DFT results

| Crystal | System | Functional | Remark | Result |
|---|---|---|---|---|
| initially bare TiN(100), after 11.2 exchanges per nm² of N for 2 O | one impact of a neutral 25 eV Ar atom, incident along the normal, on a line that passes 1.72 Å from O 0.4 Å above the top and 1.61 Å from O 0.2 Å above the top, slab at 0 K | r2SCAN molecular dynamics | one trajectory, not a mean | kinetic energy of the atoms that stay (at the run's end, after 325 fs) 5.96 eV; gain in potential energy (at the run's end, after 325 fs) 6.16 eV; energy carried off by the damping that stands for the surrounding solid (at the run's end, after 325 fs) 10.13 eV |
| bare Mo(110) | one impact of a neutral 5 eV F atom, incident along the normal, on a line that passes 0.87 Å from Mo at the top and 0.84 Å from Mo 2.1 Å below the top, slab at 0 K | r2SCAN molecular dynamics | one trajectory, not a mean | kinetic energy of the atoms that stay (at the run's end, after 623 fs) 2.83 eV; gain in potential energy (at the run's end, after 623 fs) -2.44 eV; energy carried off by the damping that stands for the surrounding solid (at the run's end, after 623 fs) 4.56 eV |
| H-terminated Si(100)-(2×1) (one H per dimer atom) | one impact of a neutral 50 eV Ar atom, perpendicular impact 0.1 Å from the middle of the biggest gap between the top atoms, trajectory 1.91 Å from Si 1.2 Å under the top and 0.15 Å from Si 2.5 Å under the top, substrate T = 0 K | r2SCAN molecular dynamics | the slab is thin for this impact; one trajectory, not a mean | kinetic energy of the atoms that stay (at the run's end, after 541 fs) 2.72 eV; gain in potential energy (at the run's end, after 541 fs) 13.18 eV; energy carried off by the damping that stands for the surrounding solid (at the run's end, after 541 fs) 10.86 eV |